Simulation summary

According to r²SCAN, a neutral Nb vacancy in Ti2NbPd (space group P4/mmm) (32-atom cell, from the pure elements) has an E_form of 2.69 eV. According to BLYP+D3, a neutral vacant sulfur site (Va_S) (2-fold site) in bismuth sulfide (space group P-1) (30-atom cell, Bi-rich) (remark: doubtful: it includes the strain energy of another functional's geometry) has an E_form of 0.85 eV. According to rVV10, a neutral vacant sulfur site (Va_S) (site 2 of 4) in Mo2 S6 W1 (space group Cm) (36-atom cell, from the pure elements) has an E_form of 2.98 eV. According to r²SCAN, a neutral calcium-on-ruthenium antisite defect (Ca_Ru) in C2 Ca1 Ru2 (space group I4/mmm) (25-atom cell, from the pure elements) has an E_form of 1.20 eV. At the PBEsol level, a neutral interstitial helium atom (Heᵢ) in lanthanum titanium trioxide (space group R-3c) (30-atom cell, from the pure elements) shows an E_form of 1.90 eV. According to r²SCAN, a neutral In vacancy (site 2 of 4) in CaLa2In9 (space group P4/mmm) (24-atom cell, from the pure elements) has an E_form of 1.38 eV. At the r²SCAN level, a neutral vacant titanium site (Va_Ti) in Bi1 Pd6 Ti1 (space group P4/mmm) (32-atom cell, from the pure elements) shows an E_form of 3.04 eV. At the PBEsol level, a neutral Ge-on-Te antisite (site 2 of 2) in La6GeBi2Te3 (space group C2/m) (36-atom cell, from the pure elements) shows an E_form of 1.64 eV. At the r2SCAN+D3(BJ) level, a neutral hafnium-on-zirconium antisite defect (Hf_Zr) in Hf2 N4 Zr1 (space group Cmcm) (42-atom cell, from the pure elements) shows an E_form of 0.03 eV. According to HSE06, a neutral vacant lithium site (Va_Li) (next to 8 Li) in Li3 Tl1 (space group Fm-3m) (32-atom cell, Li-rich) (remark: doubtful: it includes the strain energy of another functional's geometry) has an E_form of 0.86 eV. At the HSE06 level, a neutral vacant cadmium site (Va_Cd) (site 2 of 5) in Cd5 S3 Se3 Zn1 (space group Cm) (24-atom cell, from the pure elements) (remark: doubtful: it includes the strain energy of another functional's geometry) shows an E_form of 4.30 eV. According to HSE06, a neutral vacant sulfur site (Va_S) (next to 3 La) in Ba1 La2 S4 (space group Cmcm) (28-atom cell, from the pure elements) (remark: doubtful: it includes the strain energy of another functional's geometry) has an E_form of 4.58 eV. At the SOGGA11 level, a neutral As-on-Sb antisite (site 4 of 4) in In5GaAs2Sb4 (space group P1) (36-atom cell, from the pure elements) (remark: doubtful: it includes the strain energy of another functional's geometry) shows an E_form of -0.42 eV. According to PBEsol, a neutral vacant silver site (Va_Ag) in Ag2 Ca3 Pd7 (space group C2/m) (36-atom cell, from the pure elements) (remark: doubtful: it relaxed to a cell whose proportions differ from the given one's by over 8%) has an E_form of 0.96 eV. At the PET-OMat-S (machine-learned potential) level, a neutral Pt vacancy (next to 10 Pt and 2 Sb) in Pt8Sb (space group I4/mmm) (27-atom cell, Sb-rich) shows an E_form of 0.19 eV. At the LDA level, a neutral vacant phosphorus site (Va_P) (next to 3 Al and 1 In) in Al3 In3 P2 Sb4 (space group P1) (24-atom cell, from the pure elements) (remark: doubtful: it includes the strain energy of another functional's geometry) shows an E_form of 2.94 eV. According to BEEF-vdW, a neutral tin-on-cobalt antisite defect (Sn_Co) in Co1 La5 Sn1 (space group P4/mmm) (28-atom cell, from the pure elements) (remark: doubtful: it includes the strain energy of another functional's geometry) has an E_form of -0.72 eV. According to PET-OMAD-S (machine-learned potential), a neutral cadmium-on-mercury antisite defect (Cd_Hg) (site 3 of 3) in Cd4 Hg3 Te7 (space group P1) (28-atom cell, from the pure elements) has an E_form of -0.50 eV. At the MS1 level, a neutral vacant sulfur site (Va_S) (6-fold site) in Ag1 Ca3 S8 Y3 (space group R-3m) (30-atom cell, from the pure elements) (remark: doubtful: it includes the strain energy of another functional's geometry) shows an E_form of 4.83 eV. At the r2SCAN+D3(BJ)+SOC level, a neutral vacant phosphorus site (Va_P) (site 4 of 4) in In7 P4 Sb3 (space group P1) (28-atom cell, from the pure elements) (remark: doubtful: it includes the strain energy of another functional's geometry) shows an E_form of 2.64 eV. According to SCAN+rVV10, a neutral gallium-on-indium antisite defect (Ga_In) (site 3 of 5) in As2 Ga2 In5 P5 (space group Cm) (42-atom cell, from the pure elements) (remark: doubtful: it includes the strain energy of another functional's geometry) has an E_form of -0.08 eV. At the PBEsol level, a neutral Sr interstitial in Sr4Zn2AlSi5 (space group P-6m2) (36-atom cell, from the pure elements) shows an E_form of 2.07 eV. At the PBEsol level, a neutral vacant sulfur site (Va_S) (next to 4 Co) in Co4 Ni1 S8 V1 (space group R3m) (28-atom cell, from the pure elements) shows an E_form of 2.91 eV. At the rev-vdW-DF2 level, a neutral tellurium-on-selenium antisite defect (Te_Se) (site 4 of 9) in Hf1 Pt4 Se9 Te1 (space group P3m1) (45-atom cell, from the pure elements) (remark: doubtful: it includes the strain energy of another functional's geometry) shows an E_form of 0.14 eV.